Calculated properties

the reaction Si2H6* + Cl* → SiH3SiH2* + HCl* on Co/Si-terminated CoSi2(110) by harmonic transition-state theory on rev-vdW-DF2 (remark: this method missed its lab check on barriers; a bond is so stretched that an adsorbate may be little more than its pieces; only an estimate, as no saddle converged; a reactant or product has no intact minimum) → log10 of the site-normalized backward rate constant in s⁻¹ at unit coverages, 300 °C -0.7
gallium zinc oxide (amorphous, 2 Ga per 1 Zn), Ga atom (bonded to 4 O; 2.64 Å from the defect) at an O vacancy with one H 2.2 Å away (charge -1; as H on metal; the missing O was bonded to 2 Ga and 1 Zn; the metals nearest to the vacant site are Ga at 1.2 Å, Zn at 1.9 Å, Ga at 2.4 Å, Ga at 2.7 Å and Zn at 3.1 Å) by LAK on r2SCAN geometries (remark: such values missed their lab check; a learned potential made the glass; metals trap two of the electrons) → ⁷¹Ga quadrupolar coupling constant C_Q 12.7 MHz
AlH(CH3)2 on Al/Sc-terminated Al3Sc(111) with preadsorbed acac (2.5 nm⁻²), 2.03 nm² cell, acac: acetylacetonate by optB88-vdW//rev-vdW-DF2 (remark: the same calculation in rev-vdW-DF2 missed its lab check on clean surfaces) → adsorbate binding energy (negative = attractive) -1.44 eV
ZrO2(-111) (monoclinic, clean surface), C atom (bonded to 3 H and C; one of 4 alike) of intact adsorbed Zr(NEtMe)4, surface coverage 0.75 nm⁻² by HSE06 ΔSCF on r2SCAN+rVV10 geometries (remark: not checked against measurements) → C 1s binding energy shift vs. C bonded to 3 H and C in gas-phase TEMAZ -0.36 eV
alpha-Al2O3, calcium substituting for aluminum next to silicon substituting for aluminum, charge +2, spin 1, about C1 symmetry, nucleus: O with 4 Al at 1.87 to 2.20 Å and 1 O at 2.15 Å, with the most spin by hybrid DFT (HSE06) → smallest-magnitude principal value of the ¹⁷O hyperfine tensor 16.1 MHz, ¹⁷O A-tensor eigenvalue of intermediate magnitude 16.2 MHz, oxygen-17 hyperfine interaction tensor eigenvalue farthest from zero -116 MHz, A_iso^core(¹⁷O) 37.1 MHz
aqueous cleavage of the Si-Si bond of SiH-Si at a corner of a ten-atom cage cut from silicon and capped with H, as on a (111) face (a cluster model of silicon) by HF with H3O⁺, 3 additional explicit water molecules, 1 M preassociated etchant, direct pathway without adduct formation by r2SCAN-D4/SMD//B3LYP-D4 (remark: this method missed its lab check) → effective activation Gibbs energy at 25 °C (maximum rise above the lowest preceding minimum, reactants included) 158.4 kJ/mol, log10 of the per-bond transition state theory rate in s⁻¹ at 25 °C with 1 M preformed etchant complex -15.0
the gas-phase protolysis WBr3F2 + HF → WBr2F3 + HBr by transition-state theory with Eckart tunneling on r2SCAN-D4//ωB97X-D3(BJ) (remark: the same calculation in ωB97M-V missed its lab check on rates; overstated, as the saddle lies below the reactants; strong spin-orbit coupling is left out) → log10 k at 100 °C (high-pressure limit, k in cm³ molecule⁻¹ s⁻¹) -9.8, log10 k at 200 °C (high-pressure limit, k in cm³ molecule⁻¹ s⁻¹) -10.4, log10 k at 300 °C (high-pressure limit, k in cm³ molecule⁻¹ s⁻¹) -10.9, log10 k at 400 °C (high-pressure limit, k in cm³ molecule⁻¹ s⁻¹) -11.2
Nb4N3 [I4/mmm, no. 139], interstitial silicon by RPBE on r2SCAN geometries (remark: not checked against measurements) → heat of solution of Si from bulk silicon 2.94 eV
monolayer MoS2, after adsorbing 2.9 H per nm², 1.40 nm² cell by HSE06//r2SCAN+rVV10 (remark: a rebuilt layer, which a real surface needn't reach) → vacuum-referenced valence-band maximum (VBM) of the slab -5.47 eV, absolute conduction band edge energy of the slab (vacuum scale) -4.04 eV
the aqueous cleavage of the Si-Cl bond of Si(SiH3)3-Cl (a cluster model of silicon after a halogen's etch) by H3PO4, 3 further explicit waters, etchant at 1 mol/L, associative path by ωB97M-V/SMD//B3LYP-D4 (remark: this method missed its lab check; no saddle was found, so a constrained structure stands in for it) → Gibbs energy at 25 °C of the second transition state, where the silicon–chlorine bond breaks, referenced to infinitely separated reactants 52.3 kJ/mol
B diffusion along the coincidence interface of Rh(111) with bcc Ta(110), 6:5 surface cells in registry, relative rotation 19.5°, tantalum strained by -0.4% and -2.4% by DFT (PBEsol) (remark: the same calculation in r2SCAN missed its lab check; an idealized interface) → sum of migration energy along [-101] and any defect formation energy 1.69 eV, sum of migration energy along [1-21] and any defect formation energy 1.69 eV, minimum activation energy over directions, referenced to bulk diffusion -0.62 eV, ΔQ + E_seg for the direction of lowest activation energy, with ΔQ = Q_gb − Q_bulk -0.91 eV
a-In–Ga–Zn–O with cation ratio In:Ga:Zn = 2:1:2, O atom (bonded to 1 In and 3 Zn; 3.65 Å from the defect) at interstitial H (charge +1; as a hydroxyl; nearest metals Zn at 2.5 Å, Ga at 2.5 Å, Zn at 2.5 Å, In at 2.7 Å and In at 2.7 Å) by LAK on r2SCAN geometries (remark: such values missed their lab check; a learned potential made the glass; includes a lasting rearrangement of the glass) → ¹⁷O quadrupolar coupling constant C_Q -1.88 MHz
Ru [P6_3/mmc, no. 194], randomly placed Ta atoms on Ru sites, 12.0 for every 100 atomic sites of the perfect crystal by DFT (PBEsol) → DOS at E_F 0.81 states/(eV atom)
bare (100) facet of MgO, band of the symmetric Si-C stretch of CH3 bonded to Si (mixed with the Si-C stretch of CH3 bonded to Mg and Si; one mode per cell) at the reacting site after the step SiMe3(NMe2) → SiMe3* + NMe2*, 1.4 nm² per periodic cell by HSE06-D3(BJ) (remark: the product may have lower forms) → average bond length for the stretching mode 1.866 Å
4H-SiC [P63mc], Mg on Si's site next to P on C's site, 4H polytype, charge 0, Cs but nearly C3v symmetry, local vibrational mode: the 3rd highest of 4, mostly of atoms other than the defect's Mg, in a phonon gap by DFT (r2SCAN) (remark: its lab check passed, but had no case like this) → wave number within the harmonic approximation 703 cm⁻¹, harmonic wavenumber for ¹²C → ¹³C isotopic substitution at a site 2.52 Å from the Mg atom of the defect 684 cm⁻¹
bare Mo(110), band of the C-H stretch of CH3 bonded to C (the lower in wavenumber of 2 such; 2 modes per cell) at the reacting site after the step SiH3(NiPr2) → SiH3* + NiPr2*, 1.1 nm² cell by r2SCAN+rVV10 (remark: the product may have lower forms) → average bond length for the stretching mode 1.101 Å, interatomic force constant along the bond axis, from the Cartesian Hessian 27.4 eV/Å²
RuTi [Pm-3m, no. 221], vacancy-assisted yttrium migration, on the Ti sublattice, in a pair with one Ti vacancy by DFT (r2SCAN) (remark: not checked against measurements; an upper bound; activation energies built on it missed their lab check) → 3D migration barrier 2.66 eV, E_saddle,max (solute hops) − E_min (solute–vacancy pair) 1.70 eV
Si dangling bond with two Si and one O back-bonds near the SiO2/Si(001) interface (model 3), 0.7 Å into the Si from interface 2, total charge 0, reaction: Si-H + H′2 → Si-H′ + HH′ by hybrid DFT (HSE06) (remark: one path at one site in one model; this method missed its lab check) → forward activation energy 1.44 eV
gaseous W(NO), name: nitrosyltungsten by binary-encounter-Bethe (BEB) theory on G0W0 levels//ωB97X-D3(BJ) (remark: not checked against measurements; a ground state's spin is unsure; spin-contaminated) → electron-impact ionization rate constant (Maxwellian EEDF, T_e = 2 eV) 1.1e-15 m³/s, electron-impact ionization rate constant (Maxwellian EEDF, T_e = 3 eV) 5.8e-15 m³/s, electron-impact ionization rate constant (Maxwellian EEDF, T_e = 5 eV) 2.6e-14 m³/s, electron-impact ionization rate constant (Maxwellian EEDF, T_e = 10 eV) 9.9e-14 m³/s
gas-phase protolytic release of cyclopentadiene from CpTa(CO)4 by N2H4, leaving Ta(NH2NH)(CO)4 by ωB97X-D3(BJ) → Ta-N bond length in the first product (bond formed by the reaction) 2.02 Å, Mayer's bond order for the new tantalum-nitrogen bond in the first-listed product 1.38, Hirshfeld atomic charge of tantalum in product 1 0.28 e, length of the newly formed H–C bond in the second product 1.11 Å, Mayer bond order of the second product's new hydrogen–carbon bond 0.92
WSi2 [I4/mmm, no. 139], diffusion of interstitial hydrogen, tunneling neglected, along the fastest diffusion direction, which lies in the (001) plane by PBEsol + harmonic transition-state theory on rescaled r2SCAN geometries and vibrations (remark: not checked against measurements) → log₁₀[D(100 °C)/(m² s⁻¹)] -11.5, log₁₀[D(400 °C)/(m² s⁻¹)] -9.1, log₁₀[D(800 °C)/(m² s⁻¹)] -7.9, Arrhenius activation energy E_a of diffusion at 400 °C 0.41 eV, log10 D_0 (D_0 in m²/s, T = 400 °C) -6.0
gas-phase reaction W(NH2)3Br2 + NH3 → W(NH2)4Br + HBr by PW6B95-D3(BJ)//ωB97X-D3(BJ) (remark: the same calculation in ωB97M-V missed its lab check on transition metals' reaction enthalpies; strong spin-orbit coupling is left out) → ΔH of reaction at 298 K 71.3 kJ/mol
AlN(10-10) surface with every top-layer Al capped by one NH2 and every top-layer N capped by one H, reaction N-AlMe(OiPr)* + N2H4 → N-Al(OiPr)(NHNH2)* + CH4 (co-reactant's ligand exchange; following N-H* + AlMe2(OiPr) → N-AlMe(OiPr)* + CH4; the grafted Al is bonded to one N and one NH2 of the surface), in-plane supercell area 0.93 nm² by r2SCAN+rVV10 → bond distance of the new Al-N bond in the product state 1.82 Å, bond distance of the new H-N bond in the product state 1.03 Å
Os [P6_3/mmc, no. 194], vacancy-assisted silver migration, on the Os sublattice, in a pair with one Os vacancy by optB86b-vdW on r2SCAN geometries (remark: the same calculation in r2SCAN missed its lab check on differences between solutes) → activation energy of diffusion with equilibrium vacancies 5.83 eV, Q at fixed vacancy concentration 2.53 eV
amorphous Ga2O3, Ga atom (bonded to 4 O; 3.43 Å from the defect) (the higher in coupling of 2 such) at an O vacancy with one H 2.4 Å away (charge -1; as H on metal; the missing O was bonded to 4 Ga; the metals nearest to the vacant site are Ga at 1.2 Å, Ga at 1.5 Å, Ga at 3.2 Å, Ga at 3.4 Å and Ga at 3.4 Å) by LAK on r2SCAN geometries (remark: such values missed their lab check; a learned potential made the glass; metals trap two of the electrons) → ⁷¹Ga quadrupolar coupling constant C_Q 9.7 MHz
germanium (100) surface (2×1) whose dimers each carry one hydrogen atom and one OH group, with all the groups on the same side of the row, O atom (bonded to 2 Ge of the surface) of reacted O3 (split into O (on Ge) and O2 (on Ge)), surface coverage 0.78 nm⁻² by HSE06 ΔSCF on r2SCAN+rVV10 geometries (remark: not checked against measurements; other products may be lower) → BE(O 1s) − BE(O 1s, O bonded to O in O3 gas) -6.73 eV
tetragonal SrTiO3 [I4/mcm, no. 140], technetium substituting for titanium, total magnetization (μB): 2 for q = +1, 3 for q = 0 by r2SCAN + one-dimensional multiphonon theory with HSE06 coupling (remark: the carrier changes its orbital on the way; depends on the cell's size; may include a distortion of the host itself; other routes probably dominate; such values missed their lab check badly, and real capture can be far faster) → direct MPE electron capture cross section at 300 K (initial charge +1) 3.9e-16 cm²
glassy InGaZnO4, reaction Ga-O + NH3 → Ga-NH2 + H-O of one molecule with one Ga-O bond, attack at Ga with 4 O nearest neighbors, breaking a typical 1.84 Å bond to O, which has 2 Ga and 1 Zn neighbors and bond angles of 118° and 122° with that bond by r2SCAN+rVV10 (remark: barely checked against measurements; a learned potential made the glass; other bonds change too; probably about 0.2 eV too low, to judge by coupled cluster on molecules; the search is unsure in glasses with a metal; the attacked bond doesn't fully break) → E(TS) − E(free molecule) − E(empty glass) 2.06 eV
a Ge dangling bond (backed by two Ge and one O) near the interface of GeO2 on Ge(001), 0.9 Å into the Ge from interface 1, total charge 0, reaction: Ge• + HF → Ge-F + H by DFT (r2SCAN) (remark: one path at one site in one model; a route with other bond changes is lower; an end point may not be fully relaxed; more than one step, with one saddle converged; the path dips below its start; not checked against measurements) → forward activation energy 1.55 eV
Mg at the Σ = 5 (210)[001] symmetric tilt grain boundary in bcc W, solute in place of W, solute density per area 1.11 nm⁻² by LAK + Landauer transport (remark: the same calculation in r2SCAN missed its lab check on pure metals' clean boundaries; may not be converged) → ΔRA relative to the clean boundary 0.18 fΩ m², resistance–area product (RA) 1.77 fΩ m², average probability of electron reflection 56.9 %, areal Landauer conductance 0.3217 ×10¹⁵ S/m²
bixbyite In2O3, magnesium substituting for indium next to magnesium substituting for indium, charge -1, spin 1/2, on the In site with 6 O at a mean 2.18 Å and the In site with 6 O at a mean 2.19 Å, about C1 symmetry, nucleus: In with 5 O at 2.11 to 2.20 Å, 2.56 Å from the atom with the most spin by hybrid DFT (HSE06) (remark: this charge is never the stable one) → NQCC of ¹¹⁵In 127 MHz, η_EFG 0.52, site spin magnetisation (Voronoi-cell integration) -0.003 electrons, atomic s spin population ρ_s (PAW sphere) -0.009 electrons, p-orbital spin population in the atom's PAW sphere -0.006 electrons, d contribution to the site's PAW-sphere spin magnetisation 0.008 electrons
gaseous GeH3(tBu), name: (tert-butyl)germane by binary-encounter-Bethe (BEB) theory on G0W0 levels//ωB97X-D3(BJ) (remark: not checked against measurements) → total electron-impact ionization cross section at 10 eV 0.000821 Å², total electron-impact ionization cross section at 12 eV 0.336 Å², total electron-impact ionization cross section at 15 eV 2.19 Å², total electron-impact ionization cross section at 20 eV 6.20 Å², total electron-impact ionization cross section at 30 eV 11.8 Å², total electron-impact ionization cross section at 50 eV 15.9 Å²